First-principles data

Li2In5Ag (#139) by optB88-vdW (remark: doubtful: it includes the strain energy of another functional's geometry) → E_mix (ref. LiAg3 and LiIn3, both Pm-3m) 13.91 meV per atom